DFT results

Within harmonic transition-state theory on RPBE//rev-vdW-DF2, the reaction Co(acac)3* → Co(CH3C(O)CHC(CH2)O)(acac)2* + H* on Co/Si-terminated CoSi(100) precovered with 14.1 Si per nm² (1.56 nm² cell, acac: acetylacetonate) (remark: the surface itself rearranges; may be too fast, as any rise to the separated fragments isn't counted) is found to have a log₁₀ of the surface reaction probability per collision from the gas phase at 300 °C of -28.7.
Within harmonic transition-state theory on optB88-vdW//rev-vdW-DF2, scission of surface-bound SiH(CH₃)₃ into surface-bound SiH(CH₃)₂ and CH₃ on Ru(0001) predosed with O to 9.8 atoms/nm² (1.02 nm² cell) (remark: the same calculation in rev-vdW-DF2 missed its lab check on clean surfaces' barriers; the barrier may be too high, as the path starts above the reactants' lowest state; the layer rearranges into a higher form than its reference, and a lower one may exist; any barrier to entering the layer is left out; DFT didn't follow the whole path; may be too fast, as any rise to the separated fragments isn't counted) is found to have a log10(sr) at 300 °C, with sr the reactive sticking coefficient without blocking by the layer of -7.8.
Within harmonic transition-state theory on r²SCAN+rVV10//rev-vdW-DF2, the reaction ScCp3* → Sc(cyclo[CCHCHCHCH])Cp2* + H* on Al/Sc-terminated Al3Sc(111) precovered with 3.4 C2H5 per nm² (2.03 nm² cell) (remark: the same calculation in rev-vdW-DF2 missed its lab check on clean surfaces' barriers; the surface itself rearranges; the layer rearranges into a higher form than its reference, and a lower one may exist; any barrier to entering the layer is left out; may be too fast, as any rise to the separated fragments isn't counted) is found to have a log10(sr) at 300 °C, with sr the reactive sticking coefficient without blocking by the layer of -5.1.
the reaction SiH₃N(CH₃)₂* → SiH₂N(CH₃)₂* + H* on Si-terminated Mo₃Si(110) precovered with 3.7 N(CH₃)₂ per nm² (1.35 nm² cell) was studied in harmonic transition-state theory on optB88-vdW//rev-vdW-DF2 (remark: the same calculation in rev-vdW-DF2 missed its lab check on clean surfaces' barriers; the layer rearranges into a higher form than its reference, and a lower one may exist; the search may have missed a lower arrangement of the layer; any barrier to entering the layer is left out; may be too fast, as any rise to the separated fragments isn't counted), where its log10(sr) at 300 °C, with sr the reactive sticking coefficient without blocking by the layer equals 0.0.
H transfer to the surface (Si₃H₈* → SiH₃SiH₂SiH₂* + H*) on the Si-terminated (112) slab of tetragonal MoSi₂ with a preadsorbed Br layer of 6.5 atoms nm⁻² (1.24 nm² cell) was studied in harmonic transition-state theory on RPBE//rev-vdW-DF2 (remark: the layer has a lower arrangement that the search missed; the surface itself rearranges; the layer rearranges into a higher form than its reference, and a lower one may exist), where its log10(sr) at 300 °C, with sr the reactive sticking coefficient without blocking by the layer equals -23.4.
Within harmonic transition-state theory on optB88-vdW//rev-vdW-DF2, the reaction TiCpCl3* → TiCpCl2* + Cl* on Si-terminated C54-TiSi2(111) precovered with 17.6 Ti per nm² (1.36 nm² cell) (remark: the same calculation in rev-vdW-DF2 missed its lab check on clean surfaces' barriers; may be too fast, as any rise to the separated fragments isn't counted) is found to have a log₁₀ of the surface reaction probability per collision from the gas phase at 300 °C of 0.0.
Within harmonic transition-state theory on rev-vdW-DF2, the reaction Ir(C2H4)2(acac)* → Ir(CH3C(O)CC(CH3)O)(C2H4)2* + H* on Ir(111) precovered with 5.0 C2H5 per nm² (1.61 nm² cell, acac: acetylacetonate) (remark: this method missed its lab check on clean surfaces' barriers; the barrier may be far too high, as the top wasn't joined to the reactant; any barrier to entering the layer is left out; no saddle, as the path falls straight to the products; may be too fast, as any rise to the separated fragments isn't counted) is found to have a log10(sr) at 300 °C, with sr the reactive sticking coefficient without blocking by the layer of -22.5.
the reaction Rh(C2H4)2(Cp)* → Rh(C2H4)2* + (Cp)* on Rh(111) precovered with 7.6 CO per nm² (1.57 nm² cell) was studied in harmonic transition-state theory on RPBE//rev-vdW-DF2 (remark: any barrier to entering the layer is left out; DFT didn't follow the whole path; may be too fast, as any rise to the separated fragments isn't counted), where its log10(sr) at 300 °C, with sr the reactive sticking coefficient without blocking by the layer equals -14.4.
the reaction Mo(acac)3* → Mo(CH3C(O)CC(CH3)O)(acac)2* + H* on Mo(110) precovered with 9.1 O per nm² (1.75 nm² cell, acac: acetylacetonate) was studied in harmonic transition-state theory on RPBE//rev-vdW-DF2 (remark: the barrier may be too high, as the path starts above the reactants' lowest state; may be too fast, as any rise to the separated fragments isn't counted), where its log10(sr) at 300 °C, with sr the reactive sticking coefficient without blocking by the layer equals -20.8.
the surface step Al(C₂H₅)₃(ads) → Al(C₂H₅)₂(ads) + C₂H₅(ads) on Al/Ni-terminated NiAl(110) with a preadsorbed iPr-amd coverage of 1.2 nm⁻² (1.64 nm² cell, iPr-amd: N,N'-diisopropylacetamidinate) was studied in harmonic transition-state theory on r²SCAN+rVV10//rev-vdW-DF2 (remark: the same calculation in rev-vdW-DF2 missed its lab check on clean surfaces' barriers; an earlier saddle may be higher; may be too fast, as any rise to the separated fragments isn't counted), where its log10(sr) at 300 °C, with sr the reactive sticking coefficient without blocking by the layer equals -1.5.
Within harmonic transition-state theory on RPBE//rev-vdW-DF2, the reaction Ni(tmeda)Cl2* → Ni(CH3N(CH2)CH2CH2N(CH3)CH3)Cl2* + H* on Ni/Si-terminated NiSi(111) precovered with 7.8 Ni per nm² (1.54 nm² cell, tmeda: tetramethylethylenediamine) (remark: may be too fast, as any rise to the separated fragments isn't counted; may be bound too weakly, as this method favours another spin) is found to have a log₁₀ of the surface reaction probability per collision from the gas phase at 300 °C of -6.2.
Within harmonic transition-state theory on optB88-vdW//rev-vdW-DF2, the reaction Ta(CH₃)₃Cl₂* → Ta(CH₃)₃Cl* + Cl* on Si-terminated TaSi₂(101̄2) precovered with 6.5 CH₃ per nm² (1.53 nm² cell) (remark: the same calculation in rev-vdW-DF2 missed its lab check on clean surfaces' barriers; the saddle has no imaginary mode on a rigid slab; the surface itself rearranges; the layer rearranges into a higher form than its reference, and a lower one may exist; may be too fast, as any rise to the separated fragments isn't counted) is found to have a log10(sr) at 300 °C, with sr the reactive sticking coefficient without blocking by the layer of -21.5.